{"compound": "Sr2Pt4Si3", "space_group": "C2", "system": "neutral Pt-on-Si antisite (5-fold site), 36-atom cell", "method": "HISS", "electronic density of states near the Fermi level (within about 0.4 eV) [states/eV per atom]": 0.372}
{"compound": "TiMnTe4", "space_group": "P-3m1", "system": "neutral Ti vacancy, 24-atom cell", "method": "r2SCAN+rVV10", "electronic density of states near the Fermi level (within about 0.4 eV) [states/eV per atom]": 0.465, "spin polarisation near the Fermi level [%]": 20.99, "net spin magnetisation per cell [μB]": 11.85, "largest atomic spin magnetic moment [μB]": 3.628}
{"compound": "AlCoTa4", "space_group": "P4/mcc, tetragonal", "system": "neutral O_i defect, supercell of 24 atoms", "method": "PBEsol", "electronic density of states near the Fermi level (within about 0.4 eV) [states/eV per atom]": 0.801}
{"compound": "Co8Rh", "space_group": "I4/mmm, tetragonal", "system": "neutral V_Co defect (next to 11 Co and 1 Rh), supercell of 27 atoms", "method": "r2SCAN", "electronic density of states near the Fermi level (within about 0.4 eV) [states/eV per atom]": 0.792, "spin polarisation near the Fermi level [%]": -61.73, "net spin magnetisation per cell [μB]": 45.94, "largest atomic spin magnetic moment [μB]": 2.027}
{"compound": "CuNiRu2", "space_group": "P4/mmm, tetragonal", "system": "neutral Ru_Cu defect, supercell of 36 atoms", "method": "HSE12s", "electronic density of states near the Fermi level (within about 0.4 eV) [states/eV per atom]": 0.806}
{"compound": "ScTi5N6", "space_group": "C2/m", "method": "optPBE-vdW", "electronic density of states near the Fermi level (within about 0.4 eV) [states/eV per atom]": 0.406}
{"compound": "AuTa2", "space_group": "Fmmm, orthorhombic", "system": "Zr_Ta defect, x_Zr = 5.56%", "method": "HSE03", "electronic density of states near the Fermi level (within about 0.4 eV) [states/eV per atom]": 0.576}
{"compound": "GaAu2LaSi", "space_group": "P4/nmm, tetragonal", "system": "neutral V_Si defect, supercell of 40 atoms", "method": "r2SCAN", "electronic density of states near the Fermi level (within about 0.4 eV) [states/eV per atom]": 0.393}
{"compound": "skutterudite Fe4BaSb12", "system": "Cr_Fe defect, 1 of 8 replaced", "method": "PBEsol", "electronic density of states near the Fermi level (within about 0.4 eV) [states/eV per atom]": 0.703, "spin polarisation near the Fermi level [%]": -37.19, "net spin magnetisation per cell [μB]": 5.645, "largest atomic spin magnetic moment [μB]": 2.627}
{"compound": "MgScCo4B4", "space_group": "P4/mmm", "system": "Ag substituting for Mg, 1 in 4", "method": "r2SCAN+rVV10", "electronic density of states near the Fermi level (within about 0.4 eV) [states/eV per atom]": 0.346}
{"compound": "Rh4SrP3", "space_group": "P4/mmm, tetragonal", "method": "r2SCAN+SOC", "electronic density of states near the Fermi level (within about 0.4 eV) [states/eV per atom]": 0.355}
{"compound": "Cu2AuLa2", "space_group": "P4/mbm, tetragonal", "method": "r2SCAN", "electronic density of states near the Fermi level (within about 0.4 eV) [states/eV per atom]": 0.732}